{"compound": "tetragonal titanium cobalt germanide Ti4Co4Ge7", "space_group": "I4/mmm, no. 139", "method": "DFT-r2SCAN", "cell volume per atom [Å3/atom]": 13.7}
{"compound": "Na2CuV2O4F6·2H2O", "space_group": "P21/c", "method": "DFT-r2SCAN", "E_form [eV per atom]": -2.19}
{"compound": "CeCuGe", "space_group": "P63/mmc", "method": "DFT-r2SCAN", "Ge quadrupolar coupling constant CQ (absolute value) [MHz]": 10.5, "position of the highest-frequency peak in the germanium NQR spectrum [MHz]": 1.76}
{"compound": "orthorhombic Tb2SiO4Se", "space_group": "Pbcm, no. 57", "method": "r2SCAN shifted to the HSE06 gap", "remark": "4f levels left out", "E_onset (direct absorption, α = 1/μm) [eV]": 3.80, "calculated excess of the optical onset over the energy gap [eV]": 0.10, "E_onset (direct absorption, α = 10/μm) [eV]": 3.94, "linear absorption coefficient (direct transitions, 589 nm) [per μm]": 0.00, "photovoltaic efficiency limit of a 0.5 μm film from direct optical transitions [%]": 0.3}
{"compound": "orthorhombic V-Au-Al compound V12Au3Al", "space_group": "Pmmm, no. 47", "method": "DFT-r2SCAN", "aluminum electric field gradient (Vzz) [×10²¹ V/m²]": 0.47, "quadrupole asymmetry parameter for aluminum": 0.59, "Al quadrupolar coupling constant CQ (absolute value) [MHz]": 1.66, "position of the highest-frequency peak in the aluminum NQR spectrum [MHz]": 0.470}
{"compound": "tetragonal neptunium palladium silicide NpPd2Si2", "space_group": "I4/mmm, no. 139", "method": "DFT-r2SCAN", "Si–Si nearest-neighbor distance [Å]": 2.34, "nearest-neighbour Pd–Si distance [Å]": 2.48, "nearest-neighbour Np–Si distance [Å]": 3.17}
{"compound": "monoclinic PaSeBr2", "space_group": "P21/m, no. 11", "method": "r2SCAN+rVV10", "mean Bader atomic volume of protactinium [Å³]": 21.4, "mean Bader atomic volume of selenium [Å³]": 36.5, "mean Bader atomic volume of bromine [Å³]": 39.3}
{"compound": "hexagonal lanthanum copper tin germanide La2Cu2SnGe", "space_group": "P-6m2, no. 187", "method": "DFT-r2SCAN", "color coordinate L*": 71, "a*": 3, "b*": 3, "chroma C*": 4}
{"compound": "tetragonal Sc-Ir-Pt-In compound ScIrPtIn", "space_group": "I-4m2, no. 119", "method": "DFT-r2SCAN", "reflectivity (450 nm) [%]": 49, "reflectivity (550 nm) [%]": 53, "reflectivity (633 nm) [%]": 57, "reflectivity (650 nm) [%]": 59}
{"compound": "triclinic C12H10Cu3N36O2", "space_group": "P-1, no. 2", "method": "r2SCAN+rVV10", "second-order elastic constant C11 [GPa]": 67.2, "second-order elastic constant C12 [GPa]": 17.4, "second-order elastic constant C13 [GPa]": 34.7, "second-order elastic constant C22 [GPa]": 62.4, "second-order elastic constant C23 [GPa]": 36.7, "second-order elastic constant C33 [GPa]": 142}
{"compound": "HfZrB4", "space_group": "Pmmm", "method": "DFT-r2SCAN", "mean Bader atomic volume of hafnium [Å³]": 11.7, "mean Bader atomic volume of zirconium [Å³]": 11.7, "mean Bader atomic volume of boron [Å³]": 9.3}
{"compound": "monoclinic lead mercury bromide Pb3HgBr6", "space_group": "P21/m, no. 11", "method": "r2SCAN+rVV10", "energy above the convex hull [meV atom⁻¹]": 53, "cohesive energy Ec [eV per atom]": 2.79, "crystallographic density Dx [g cm⁻³]": 6.63, "formation energy with SOC [eV per atom]": -0.803}
{"compound": "tetragonal strontium thorium fluoride Sr2ThF8", "space_group": "I4/mmm, no. 139", "method": "DFT-HSE06", "calculated energy gap [eV]": 9.07}
{"compound": "cubic aluminum chromium sulfide AlCr2S4", "space_group": "Fd-3m, no. 227", "method": "DFT-r2SCAN", "net magnetization [T]": 0.63, "spin polarization ratio at the Fermi level [%]": 85}
{"compound": "monoclinic francium plutonium fluoride FrPu2F8", "space_group": "C2/m, no. 12", "method": "r2SCAN+U", "cell volume per atom [Å3/atom]": 16.8}
{"compound": "Ba2Cu2Se2S", "space_group": "C2/m", "method": "r2SCAN+rVV10", "bulk modulus B [GPa]": 55}
{"compound": "monoclinic Ba-Ag-Zn compound Ba3AgZn", "space_group": "C2/m, no. 12", "method": "DFT-r2SCAN", "mean Bader atomic volume of barium [Å³]": 45.4, "mean Bader atomic volume of silver [Å³]": 47.3, "mean Bader atomic volume of zinc [Å³]": 37.1}
{"compound": "trigonal barium copper platinum oxide Ba2CuPtO6", "space_group": "P-3m1, no. 164", "method": "r2SCAN+U", "plasma energy ħω_p [eV]": 1.53, "root-mean-square Fermi velocity [×10⁵ m/s]": 1.68, "bulk resistivity × electron mean free path [×10⁻¹⁶ Ω m²]": 36.7, "min. plasma freq. [eV]": 0.87, "maximum plasma frequency [eV]": 2.35, "ρ0λ along the best axis [×10⁻¹⁶ Ω m²]": 16.8}
{"compound": "hexagonal calcium lanthanum germanide Ca2La3Ge3", "space_group": "P63/mcm, no. 193", "method": "DFT-r2SCAN", "largest sphere-integrated spin magnetic moment [μB]": 0.07}
{"compound": "orthorhombic strontium yttrium sulfide Sr3YS4", "space_group": "Cmmm, no. 65", "method": "r2SCAN+rVV10", "remark": "metallic, and in good metals electrons carry most of the heat", "B/G": 1.53, "compressional wave velocity [km s⁻¹]": 5.55, "S-wave velocity VS [km s⁻¹]": 3.28, "mean sound velocity vm [km s⁻¹]": 3.63, "Debye temperature (ΘD) [K]": 369, "amorphous limit of the lattice thermal conductivity [W/mK]": 0.78}
{"compound": "tetragonal scandium ruthenium silicide Sc2RuSi2", "space_group": "P4/mbm, no. 127", "method": "DFT-r2SCAN", "plasma energy ħω_p [eV]": 3.47, "root-mean-square Fermi velocity [×10⁵ m/s]": 4.12, "bulk resistivity × electron mean free path [×10⁻¹⁶ Ω m²]": 17.6, "min. plasma freq. [eV]": 2.55, "maximum plasma frequency [eV]": 4.81, "ρ0λ along the best axis [×10⁻¹⁶ Ω m²]": 10.1}
{"compound": "monoclinic niobium beryllium germanide Nb2BeGe", "space_group": "P21/m, no. 11", "method": "DFT-r2SCAN", "reflectance dip wavelength [nm]": 390, "reflectance at the dip [%]": 46}
{"compound": "triclinic lanthanum copper tungsten oxide LaCuW2O8", "space_group": "P-1, no. 2", "method": "DFT-r2SCAN", "second-order elastic constant C44 [GPa]": 37.8, "second-order elastic constant C55 [GPa]": 36.3, "second-order elastic constant C66 [GPa]": 33.6, "second-order elastic constant C14 [GPa]": 11.5, "second-order elastic constant C15 [GPa]": 16.4, "second-order elastic constant C16 [GPa]": 15.7}
{"compound": "ErWO4Cl", "space_group": "C2/m", "method": "DFT-r2SCAN", "mean Bader atomic volume of erbium [Å³]": 12.7, "mean Bader atomic volume of tungsten [Å³]": 11.4, "mean Bader atomic volume of oxygen [Å³]": 15.8, "mean Bader atomic volume of chlorine [Å³]": 30.3}